First-principles data

We ran LDA on Zn at the Cd position in MgCdHg₂Te₄ [R3m, No. 160] (1 out of 4) (remark: doubtful: it includes the strain energy of another functional's geometry) and found that its energy of substitution is 0.00 eV.
When Sb substituting for Ta in TaS2 [R-3m] (1 in 8) is calculated with r2SCAN+D3(BJ), the energy of substitution is 3.69 eV.
When Ga at the In position in Mg₆LaIn₂ [P4/mmm, No. 123] (1 out of 8) is calculated with r2SCAN, the energy of substitution is -0.14 eV.
We ran HSE06 on Ru at the Nb position in Nb₂C [P3̄m1, No. 164] (1 out of 18) and found that its energy of substitution is 1.39 eV.
When Cr at the Fe position in ZrFeZn₄ [F4̄3m, No. 216] (1 out of 4) is calculated with PET-OMat-S (machine-learned potential), the energy of substitution is 0.08 eV.
When As at the P position (4-fold site) in BaCu₂P₂ [Cmme, No. 67] (1 out of 12) is calculated with PBEsol (remark: doubtful: it relaxed to a cell whose proportions differ from the given one's by over 8%), the energy of substitution is 0.07 eV.
When Si at the Al position (site 3 of 6) in GaAl₃N₃P [Cm, No. 8] (1 out of 12) is calculated with LAK (remark: doubtful: it includes the strain energy of another functional's geometry), the energy of substitution is 2.75 eV.
When Sn at the Sb position in A15 V₃Sb [Pm3̄n, No. 223] (1 out of 8) is calculated with MS0 (remark: doubtful: it includes the strain energy of another functional's geometry), the energy of substitution is 0.50 eV.
When Nb substituting for Si in ThSi2-type YSi2 [I41/amd] (1 in 20) is calculated with PET-OMAD-S (machine-learned potential), the energy of substitution is 0.55 eV.
When Sb at the S position (next to 3 Cd and 1 Mg) in Mg₂Cd₃HgS₆ [Cm, No. 8] (1 out of 18) is calculated with BEEF-vdW (remark: doubtful: it includes the strain energy of another functional's geometry), the energy of substitution is 3.01 eV.
We ran MACE-MPA-0 (machine-learned potential) on Ta at the Ti position in Hf₂Nb₂TiC₅ [R3m, No. 160] (1 out of 4) and found that its energy of substitution is 0.02 eV.
We ran LDA on F substituting for O in La2Cd2PSbO2 [P4mm] (1 in 8) (remark: doubtful: it includes the strain energy of another functional's geometry) and found that its energy of substitution is 0.57 eV.
When Ga at the Zn position in Ba₃Sr₃AgZn₂ [P31m, No. 157] (1 out of 6) is calculated with PET-OMat-S (machine-learned potential) (remark: doubtful: it relaxed to a cell whose proportions differ from the given one's by over 8%), the energy of substitution is -0.40 eV.
We ran HSE06 on Co substituting for In in In2Si2O7 [Fd-3m] (1 in 8) (remark: doubtful: it includes the strain energy of another functional's geometry) and found that its energy of substitution is 1.37 eV.
When Au at the Cu position (site 3 of 4) in HfZrCu₆ [Pmm2, No. 25] (1 out of 24) is calculated with PBEsol, the energy of substitution is -0.55 eV.
When Bi at the Si position in B20 NiSi (1 out of 16) is calculated with SG4, the energy of substitution is 3.44 eV.
When In at the Al position in LaYAgAl [P4mm, No. 99] (1 out of 8) is calculated with PET-MAD-S 1.6 (machine-learned potential), the energy of substitution is -0.34 eV.
We ran LDA on Bi at the W position (next to 6 Se) in W₃MoSe₃Te₅ [P3m1, No. 156] (1 out of 9) (remark: doubtful: it includes the strain energy of another functional's geometry) and found that its energy of substitution is 3.15 eV.
When In substituting for Zn in Mg3Y3AgCuZn [P3] (1 in 6) is calculated with r2SCAN, the energy of substitution is -0.52 eV.
When As substituting for Sn in NiAuSnSb [P3m1] (1 in 9) is calculated with MACE-MPA-0 (machine-learned potential), the energy of substitution is 0.44 eV.
When B at the O position in pyrite-type MgO₂ (1 out of 32) is calculated with PBEsol, the energy of substitution is 3.48 eV.
We ran HSE06 on Zn at the In position (next to 3 As and 1 P) in In₄Ga₃P₃As₄ [Cm, No. 8] (1 out of 12) and found that its energy of substitution is 0.59 eV.
We ran PBEsol on Cd at the Zn position in Sr₃ZnPtO₆ [R3̄c, No. 167] (1 out of 4) and found that its energy of substitution is 0.58 eV.
When Te at the Se position (site 1 of 2) in NbSe₂Br₂ [C2/m, No. 12] (1 out of 20) is calculated with SevenNet-0+D3(BJ) (machine-learned potential), the energy of substitution is 0.38 eV.